Simulation summary

DFT-PBE run on Li3Mg2 (space group P-1) finished: DOS near EF (about ±0.4 eV) = 0.450 states/eV per atom
revPBE+D3(BJ) run on rhombohedral Li₂Si (space group R3̄m) finished: DOS near EF (about ±0.4 eV) = 0.176 states/eV per atom
PBE+D3(BJ) run on trigonal HfTe₂ (hafnium ditelluride) (space group P3̄m1), titanium atom occupying a hafnium lattice site, on 1 of 9 sublattice sites finished: DOS near EF (about ±0.4 eV) = 0.310 states/eV per atom
DFT-PBEsol run on covellite copper(II) sulfide finished: DOS near EF (about ±0.4 eV) = 0.329 states/eV per atom
DFT-r2SCAN run on ZrTaNb2N4 (space group P3m1), Sb substituting for Ta, 1 in 4 finished: DOS near EF (about ±0.4 eV) = 0.268 states/eV per atom
DFT-PBEsol run on lacunar spinel GaTa₄Se₈ finished: DOS near EF (about ±0.4 eV) = 0.402 states/eV per atom
DFT-r2SCAN run on orthorhombic Nb₃HfO₈ (space group Immm), nitrogen atom occupying an oxygen lattice site (site 3 of 5), on 1 of 16 sublattice sites finished: DOS near EF (about ±0.4 eV) = 0.191 states/eV per atom
DFT-PBE run on Ga2Al3 (space group C2/m), Sn substituting for Ga, 1 in 16 finished: DOS near EF (about ±0.4 eV) = 0.383 states/eV per atom
DFT-r2SCAN run on orthorhombic Ru₃Pt (space group Imm2) finished: DOS near EF (about ±0.4 eV) = 1.015 states/eV per atom
DFT-PBEsol run on IrPtGeSi (space group Pmc21), neutral Pt vacancy, 32-atom cell finished: DOS near EF (about ±0.4 eV) = 0.216 states/eV per atom
DFT-PBEsol run on L12 yttrium trialuminide (space group Pm3̄m), calcium atom occupying an yttrium lattice site, 25% Ca-doped finished: DOS near EF (about ±0.4 eV) = 0.316 states/eV per atom
DFT-PBEsol run on hexagonal TaN (tantalum nitride) (space group P6̄m2), niobium atom occupying a tantalum lattice site, -2.4% biaxial strain in the (0001) plane, 1/18 doping finished: DOS near EF (about ±0.4 eV) = 0.052 states/eV per atom